DFT results

beta-gallia (C2/m), Cu substitutional on Ga (Cu_Ga), ground-state configuration in each charge state
functional: DD-r²SCAN
remark: not checked against measurements
transition level above valence band (+1/0): 0.95 eV
pressure coefficient of the transition level's height above the valence band (+1/0): -12 meV/GPa
pressure coefficient of the transition level's depth below the conduction band (+1/0): 57 meV/GPa

an As dangling bond (backed by one Al, one Ga and one In) near the interface of Al2O3 on As-terminated In0.5Ga0.5As(001), 1.1 Å into the In0.5Ga0.5As from interface 1, the upper As-terminated (001) face of In0.5Ga0.5As against Al2O3, total charge +1, reaction: As-H + H in a bond of the channel → bare As + H2
functional: HSE06 + transition-state theory with a kT/h prefactor
remark: one path at one site in one model; the bonds that change differ from those named; not checked against measurements
log10 of the zero-point-corrected forward rate per second (at 125 °C): -3.4
log10 of the zero-point-corrected forward rate per second (at 400 °C): 3.5
log10 of the zero-point-corrected reverse rate per second (at 125 °C): 0.1
log10 of the zero-point-corrected reverse rate per second (at 400 °C): 5.5

bare Cu(111) slab, O atom (bonded to Mo) of intact adsorbed MoOCl4, adsorbate coverage of 1.14 per nm²
functional: RPBE ΔSCF on r²SCAN+rVV10 geometries
remark: not checked against measurements; at best metastable, as a reacted form is lower; a charge-transfer final state, so the main line may lie higher
core-level O 1s binding-energy shift (relative to O bonded to Mo in gaseous MoOCl4, after adding the adsorbate-free surface's work function): -3.39 eV

reaction Rh(acac)3(g) + Al(C2H5)3(g) → RhAl(s) + 3 CH3CHO(g) + 6 C2H4(g) + 3 CO(g), acac: acetylacetonate
functional: ωB97M(2) with measured sublimation enthalpies and rev-vdW-DF2's formation energy of the solid
remark: the same calculation in ωB97M-V missed its lab check
reaction enthalpy at 298 K: 4.82 eV

GaN:Cd (P6₃mc) with [Cd] = 9.2×10²⁰ cm⁻³ (2.08% of Ga sites), periodically repeated neutral dopants, lattice constants fixed at the undoped r2SCAN values, no SOC
functional: LAK on r²SCAN geometries
remark: not checked against measurements; the mass is rough, as the band is strongly mixed
band velocity relative to the undoped band's (corrected for the array's band folding, at the Fermi surface): 0.76

H2O(a) + O(a) → 2 OH(a) step at the molybdenum (110) surface
functional: rev-vdW-DF2
O-H distance in the transition state (breaking bond): 1.19 Å
H-O distance in the transition state (forming bond): 1.23 Å
magnitude of the transition state's imaginary frequency (rigid slab): 926 cm-1
net Bader charge on the adsorbate in the transition state: -1.17 e
zero-point correction to the forward barrier: -0.09 eV

hydrogenated amorphous silicon carbonitride (SiCN:H) with 39% H (modelled as Si36N22C28H54), one Xe atom, at one cell's bottleneck, centred 2.03 Å from the nearest atom of the undisturbed glass, closest contact Xe to H 2.32 Å, at the transition state
functional: r²SCAN+rVV10
remark: the glass is a bond-switching model
Bader charge of Xe: 0.04 e
largest displacement of an atom of the glass: 0.66 Å
strain energy of the glass: 0.66 eV

indium(III) nitride (InN), Mo substitutional on In (Mo_In)
functional: HSE06
distance from the Mo atom to its nearest neighbour, N (charge +3): 1.86 Å
displacement of the Mo atom from the lattice site (charge +3): 0.01 Å

hydroxylated monoclinic HfO2(001) surface (7.6 bridging OH/nm²), surface Hf atom (bonded to 6 O, and to O of the adsorbate; 1.1 Å below the adsorbate-free surface's top heavy atom) beside reacted acetic acid (split into C2H3O2 (on Hf) and H (on O)), adsorbate coverage of 0.95 per nm²
functional: PBEsol ΔSCF on r²SCAN+rVV10 geometries
remark: its lab check passed, but had no case like this; other products may be lower; less sure for a transition metal in a compound
core-level Hf 4f7/2 binding-energy shift (relative to the substrate's own line): 0.35 eV

Mn substituting for Si at the Σ11 (113)[1-10] symmetric tilt grain boundary in fluorite CoSi2, one solute atom per 0.94 nm²
functional: RPBE
remark: not checked against measurements
segregation energy from a substitutional site in bulk CoSi2 (negative if bound) (most stable site): -0.42 eV

gaseous AsFBr2, name: dibromofluoroarsine
functional: binary-encounter-Bethe (BEB) theory on Hartree-Fock orbitals with an ωB97M-V threshold
remark: not checked against measurements
total electron-impact ionization cross section at 12 eV: 0.304 Å²
total electron-impact ionization cross section at 15 eV: 1.93 Å²
total electron-impact ionization cross section at 20 eV: 4.67 Å²
total electron-impact ionization cross section at 30 eV: 8.28 Å²
total electron-impact ionization cross section at 50 eV: 11.0 Å²
total electron-impact ionization cross section at 70 eV: 11.5 Å²

TiAlN2 (I41/amd), interstitial H, another low site, H next to 1 N, 1.00 Å from the nearest ideal N site
functional: r²SCAN
remark: not checked against measurements
relative energy (above r2SCAN's most stable site, which has H next to 2 Ti and 4 N and 2 Al; without zero-point energy): 0.21 eV

C2* decomposition to 2 C* over RuAl(100) with Al termination
functional: r²SCAN+rVV10//rev-vdW-DF2
remark: the same calculation in rev-vdW-DF2 missed its lab check
activation barrier from the adsorbed reactant: 2.62 eV

Ir(111) slab with a p(2×2) array of O adatoms in threefold fcc positions (¼ monolayer), C atom (in C2H5; bonded to 3 H and C) of reacted AlEt3 (split into C4H10Al (on Ir and O) and C2H5 (on O)), adsorbate coverage of 0.98 per nm²
functional: RPBE ΔSCF on r²SCAN+rVV10 geometries
remark: its lab check passed, but had no case like this; other products may be lower
core-level C 1s binding energy (from the Fermi level, calibrated to one measured line): 284.13 eV

the aqueous cleavage of the Ge-N bond of Ge(OH)3-NHGeH3 (a cluster model of germanium oxynitride) by OH⁻, 3 further explicit waters, etchant at 1 mol/L, associative path
functional: PBE0-D3(BJ)/SMD//B3LYP-D4
remark: this method missed its lab check; the change with temperature is unreliable
log10 of the Eyring rate per bond in s⁻¹ (80 °C, 1 mol/L of etchant): 6.4

reduced-density amorphous InGaZnO4 (ρ = 5.53 g cm⁻³), O atom (neighbours In at 2.09 Å (which has 5 O), In at 2.20 Å (5 O), In at 2.23 Å (6 O), In at 2.30 Å (6 O); 2.4 Å from the defect) at an O vacancy (charge +1; the missing O was bonded to 2 In and 2 Ga; nearest metals Ga at 1.9 Å, In at 2.1 Å, Ga at 2.5 Å, In at 2.6 Å and Ga at 3.4 Å)
functional: HSE06 on r²SCAN geometries
remark: not checked against measurements; a learned potential made the glass; this form is never the stable one in HSE06
isotropic ¹⁷O hyperfine coupling: -63.9 MHz
principal ¹⁷O hyperfine value (smallest in size): -55.5 MHz
principal ¹⁷O hyperfine value (middle in size): -55.9 MHz
principal ¹⁷O hyperfine value (largest in size): -80.4 MHz

Si(001)-(2×1):H with one Sn atom in the nearest like top-layer position not directly bonded to the reaction site, which is itself not part of the H coverage, reaction Cl* + H* → HCl(g) (recombinative desorption) at the two atoms of one dimer (Si-Cl and Si-H), 2.36 nm² simulation cell
functional: RPBE//r²SCAN+rVV10
remark: r2SCAN+rVV10 missed its lab check on barriers; no saddle was found
activation barrier: 2.48 eV

aqueous conversion of [In(HO2)2(H2O)4]⁺ (octahedral, singlet, ligand bound by 2 O, protonated at O ×2) to [In(HO2)(H2O2)(OH)(H2O)3]⁺ (octahedral, singlet, ligand bound by 1 O and 1 OH, protonated at O ×2 and coordinated O), balanced by liquid water; ligand, in any protonation state: peroxide
functional: ωB97M-V/SMD//B3LYP-D4 with 12 explicit outer waters and a learned potential's vibrations
remark: not checked against measurements; unsure by about 10 kJ/mol; a structure keeps a stray imaginary mode
standard Gibbs energy change at 25 °C: 10.0 kJ/mol

gas-phase addition Mo((CH3)3CN)2(N(CH3)2)2 + H2 → MoH((CH3)3CNH)((CH3)3CN)(N(CH3)2)2
functional: transition-state theory with Eckart tunneling on PBE0-D3(BJ)//ωB97X-D3(BJ)
remark: not checked against measurements; may be far slower at low pressure
log10 of the rate constant in cm³ molecule⁻¹ s⁻¹ (100 °C, high-pressure limit): -33.3
log10 of the rate constant in cm³ molecule⁻¹ s⁻¹ (200 °C, high-pressure limit): -29.2
log10 of the rate constant in cm³ molecule⁻¹ s⁻¹ (300 °C, high-pressure limit): -26.5
log10 of the rate constant in cm³ molecule⁻¹ s⁻¹ (400 °C, high-pressure limit): -24.4

initially clean Ru(0001) after adsorption of 15.9 F atoms per nm², in-plane supercell area: 0.76 nm2
functional: rev-vdW-DF2//r²SCAN+rVV10
remark: r2SCAN+rVV10 missed its lab check on level shifts
work function: 7.49 eV
change in work function from the unmodified surface: 2.26 eV

fcc Al(111) / Si-terminated fluorite NiSi2(111) junction, from bottom to top, interface supercell of 13:7 surface cells, strain no more than 0.5%, close-packed rows 5° off those of the crystal before
functional: RPBE
remark: the same calculation in r2SCAN missed its lab check; an idealized interface
work of adhesion (between the lower Al and the upper NiSi2): 1.22 J/m²

atomic O adsorbed on bare rutile SnO2(110), 0.78 adsorbates per nm²
functional: ωB97M-V//r²SCAN+rVV10
remark: not checked against measurements; depends on the slab's thickness
adsorption energy (negative if bound): -2.12 eV
adsorption energy (against half a free O2 molecule): 0.55 eV

H-covered Ge(001)-2×1, reaction SiCl2(g) + H* → SiHCl2* (insertion in a surface bond) at a surface Sn atom next to Ge, 2.56 nm² cell
functional: ωB97M-V//r²SCAN+rVV10
remark: not checked against measurements
activation barrier (from the adsorbed state): 0.66 eV
transition-state energy (relative to the separated reactants): 0.03 eV
reverse barrier: 2.03 eV

alpha-quartz silicon dioxide, H interstitial (H_i), at the energy minimum of the migration path
functional: r²SCAN
remark: a rival form or path lies close; not checked against measurements
relaxation volume (charge -1, Fermi level at the valence band top): 16.4 Å³
relaxation volume (charge -1, Fermi level at the conduction band bottom): 1.5 Å³